| formula | space group | system | experiment | functional | computed band-gap energy [eV] |
|---|---|---|---|---|---|
| rhombohedral BaSrNCl | R3m | at the lattice parameters of BaSrNBr | - | HSE06@PBE | 2.7 |
| tetragonal Re₂CoB₂ | P4/mbm | - | - | LDA | 0.0 |
| monoclinic GaB₅P₆ | Cm | ε_biax = +1.5% in the (001) plane | - | PBE | 0.2 |
| α-quartz SiO₂ | - | - | band gap 9.0 eV (quartz, approximate) | GW (G0W0 from PBE) | 8.9 |
| rhombohedral GaAlN₂ | R3̄m | ε_biax = +2% in the (0001) plane | - | PBE0@PBE | 4.0 |
| Cd2Hg2ZnSe5 | Imm2 | - | - | r²SCAN0 | 1.7 |
| W2SnMoSe4Te4 | Cm | +2% biaxial strain in the (100) plane | - | PBE | 0.0 |
| rhombohedral NaScSTe | R3m | R3m ordered phase, 50% dissimilar pairs | - | r²SCANh | 1.4 |
| cubic CuIn₄GaS₈ | F4̄3m | ε_biax = -1% in the (111) plane | - | LDA | 0.0 |
| trigonal ZrSiO₄ | P3̄m1 | - | ZrSiO4 (body-centred tetragonal, I41/amd): band gap 6.5 eV (approximate) | PBE | 4.0 |
| rhombohedral Hf₂Mo₃N₅ | R3̄m | - | - | RPBE | 0.0 |
| monoclinic Ge₈SSe₇ | Cm | (001) plane strained biaxially by +2.4%, remaining dimensions unchanged | - | HSE06@PBE | 1.5 |
| orthorhombic ScPb₂TaO₆ | Amm2 | - | - | HSE06 | 3.9 |
| rhombohedral InGaSSe | R3m | ε_biax = -0.8% in the (0001) plane | - | r²SCAN+rVV10 | 1.3 |
| tetragonal HfSiO₄ | I4̄m2 | - | HfSiO4 (amorphous): band gap 6.0 eV | HSE06@PBE | 5.8 |
| rhombohedral In₂AlGaO₆ | R3 | - | - | GLLB-SC | 4.3 |